Simulation summary

formula & space group & system & functional & remark & result \\
\hline
WTiGe2 & P-6m2 & - & DFT (PBEsol) & - & formation energy from the elements -0.19 eV/atom \\
IrNiSi$_{4}$ & R$\bar{3}$m & - & OFR2 & - & volume 14.2 Å³ per atom \\
CsYIn$_{2}$I$_{4}$Br$_{2}$ & P1 & - & DFT (PBEsol) & - & average nearest-neighbor distance for iodine atoms 3.020 Å \\
Zn$_{6}$S$_{5}$Te & Cm & uniaxially strained by +2% along [010] & DFT (PBEsol) & - & energy relative to the unstrained structure 2.212 meV atom⁻¹; applied uniaxial stress (σ > 0 for tension) 1.714 GPa \\
Rb2NaInI2Cl2 & P2/m & - & WC & - & volume 37.4 Å³ per atom \\
GeAs$_{2}$Te$_{4}$ & R$\bar{3}$m & +2.4% isotropic strain within the (0001) plane & HLE17 & - & theoretical VBM–CBM gap 0.34 eV \\
CsCl-type rhodium aluminide & - & - & optB88-vdW & - & volume 13.6 Å³ per atom \\
Ag2Cu2TiTe4 & I-42m & - & DFT (PBEsol) & - & lowest q = 0 optical phonon frequency ν$_{opt}$ (minus sign if imaginary) 46.87 cm-1 \\
AsSb3Se4Te2 & Pm & - & PET-OMat-S+D3(BJ) (machine-learned potential) & - & G$_{H}$ 18.06 GPa; polycrystalline Young's modulus (Hill) 46.24 GPa; polycrystalline Poisson's ratio ν (Hill average) 0.280 \\
Mg$_{3}$Cd$_{2}$ZnTe$_{6}$ & P$\bar{4}$m2 & - & PET-OMat-S (machine-learned potential) & - & G$_{H}$ 13.79 GPa; polycrystalline Young's modulus (Hill) 36.67 GPa; second-order elastic constant C$_{11}$ 57.93 GPa; second-order elastic constant C$_{12}$ 19.06 GPa; second-order elastic constant C$_{13}$ 30.15 GPa; second-order elastic constant C$_{33}$ 47.97 GPa \\
CuHg$_{2}$GaSe$_{3}$S & P1 & - & vdW-DF-cx & - & formation energy from the elements -0.38 eV/atom \\
Mg3SnTe4 & R-3m & - & r²SCAN+rVV10 & doubtful: it includes the strain energy of another functional's geometry & formation energy from the elements -0.79 eV/atom \\